Simulation summary

We ran the study of a defect (r2SCAN+rVV10, against HSE06's band edges, with one trapped carrier's self-interaction removed) on Li on Mg's site in Bi2Mg3Cl12 (P312) and found that its defect's formation energy in mid-gap, under the growth that favours it is -0.06 eV.

When Cl-site S in sodium mercury chloride (Na2HgCl4) (#55) is calculated with the study of a defect (r2SCAN+rVV10, against HSE06's band edges), the defect's formation energy in mid-gap, under the growth that favours it is 1.47 eV.

When a H interstitial in Br2Li5N (#71) is calculated with the study of a defect (r2SCAN, against HSE06's band edges), the defect's formation energy in mid-gap, under the growth that favours it is 0.05 eV and the formation energy of interstitial H⁺ at the valence-band top is -1.62 eV.

When I-site Te in I3N2NaSr4 (#166) is calculated with the study of a defect (r2SCAN+rVV10, against HSE06's band edges, with one trapped carrier's self-interaction removed), the defect's formation energy in mid-gap, under the growth that favours it is 0.96 eV, the peak energy of the acceptor's emission is 1.99 eV and the defect's classical barrier to capture is 2.83 eV.